Formula & Symmetry & System & Theory & Result & experimental value \\
\hline
rutile-type PdF₂ & P4₂/mnm & (001) slab, 8.7 Å thick & DFT-LDA & mean density of states in a window of roughly ±0.2 eV centred on EF 0.831 states/eV per atom & - \\
ζ-Fe2N-type W₂C & - & (001) slab, 7.8 Å thick & r²SCAN & vacuum work function 4.0 eV & W2C (phase not stated): work function = 3.85 eV (polycrystal, carburised W wire, phase presumed W2C, Richardson constant A = 0.35 A/cm2/K2, thermionic emission) \\